Hf [P6_3/mmc, No. 194], H_i defect, in equilibrium with H2 at 1 bar, compound phases excluded by PBEsol on rescaled r²SCAN geometries (remark: beyond the dilute limit, so only a formal value) → log₁₀ ceq (dissolved H atoms per host atom, T = 100 °C) 2.5, log₁₀ ceq (dissolved H atoms per host atom, T = 400 °C) 0.0, log₁₀ ceq (dissolved H atoms per host atom, T = 800 °C) -1.1
Ta at the Σ5 (210)[001] symmetric tilt boundary in body-centred cubic Mo, replacing Mo, 1.13 solute atoms per nm² by r²SCAN + Landauer transport (remark: this method missed its lab check on pure metals' clean boundaries; may not be converged) → ΔRA relative to the clean boundary -0.004 fΩ m², AR 0.942 fΩ m², average electron reflection coefficient 53.3 %, Landauer conductance per unit cross-sectional area 0.5659 ×10¹⁵ S/m²
NiCl2···Si2H6 precursor complex on the gas-phase oxidative-addition pathway to Ni(SiH3)2Cl2, triplet multiplicity by ωB97X-D3(BJ) → entropy difference ΔS vs. free reactants (298 K, 1 bar) -143.5 J/(mol K), d(Ni–H) of the additional bond between the reactants 1.84 Å, Mayer bond order (MBO) of the additional Ni–H bond linking the reactants 0.25, Hirshfeld group charge Q of the atoms originating from the first reactant -0.26 e, net unpaired spin population on the atoms from the first reactant 1.86
an isolated pair of neutral Zn and Se atoms, lowest electronic state found, positive if the Se end is positive by scalar-relativistic r²SCAN → electric dipole moment at an internuclear distance of 1.2 Å -1.47 D, electric dipole moment at an internuclear distance of 1.3 Å -1.98 D, electric dipole moment at an internuclear distance of 1.4 Å -2.43 D, electric dipole moment at an internuclear distance of 1.5 Å -2.85 D, electric dipole moment at an internuclear distance of 1.6 Å -3.22 D, electric dipole moment at an internuclear distance of 1.8 Å -3.89 D
the aqueous reaction H3PO4 + Zn(OH)(OIn(OH)2(H2O))(H2O)2 → P(O)(OH)2(OIn(OH)2(H2O)) + Zn(OH)2(H2O)2, undissociated molecules at 1 mol/L in pure water, no explicit solvent by LC-ωPBE-D3(BJ)/SMD//B3LYP-D4 (remark: checked against only a few measurements) → free energy of reaction ΔGr (T = 25 °C) 16.2 kJ mol⁻¹
RuO2 surface species on a RuAl(100) slab with aluminum termination by detailed balance with unit sticking on r²SCAN+rVV10//rev-vdW-DF2 (remark: the same calculation in rev-vdW-DF2 missed its lab check on binding energies) → lg(k_des/s⁻¹) at T = 200 °C -54.1, lg(k_des/s⁻¹) at T = 300 °C -41.6, lg(k_des/s⁻¹) at T = 400 °C -32.9
gas-phase reaction WF6(CO) → WF6 + CO by ωB97M(2)//PBE0-D3(BJ) (remark: this method missed its lab check; a ligand is only loosely held) → enthalpy of bond dissociation at 298 K 0.9 kJ mol⁻¹
the reaction Ti(NH)I3* → Ti(HI)NI2* on N/Ti-terminated TiN(100) by harmonic transition-state theory on r²SCAN+rVV10//rev-vdW-DF2 (remark: the same calculation in rev-vdW-DF2 missed its lab check on barriers; a bond is so stretched that an adsorbate may be little more than its pieces) → lg(k_rev/s⁻¹) at 300 °C 10.7
ring-opening reaction of cyclo[CH(O)CHCHCHCHCH]* to adsorbed CHCHCHCHCHCHO over Rh(111) by optB88-vdW//rev-vdW-DF2 (remark: not checked against measurements) → reaction energy relative to isolated adsorbed species, without coadsorbate interactions 0.01 eV
e + LaI2(OH) → I + LaI(OH)+ + 2e (dissociative ionization, gas phase) by B2GP-PLYP-D3(BJ)//ωB97X-D3(BJ) (remark: not checked against measurements) → 0 K thermochemical limit for the reaction 9.43 eV
MoSi2 [I4/mmm, No. 139], free-standing (001) slab, 1.17 nm thick,, 9 atomic layers thick, Si surface and Mo subsurface layers on each side, 1.29 Å apart before relaxation by PBEsol on rescaled r²SCAN geometries → electronic density of states at the Fermi energy, N(EF) 0.194 states/(eV atom)
gas-phase dissociative electron attachment e⁻ + TaO(OMe)2 → TaO(OMe) + OCH3⁻ by B2GP-PLYP-D3(BJ)//ωB97X-D3(BJ) (remark: not checked against measurements) → 0 K thermochemical limit for the reaction 3.65 eV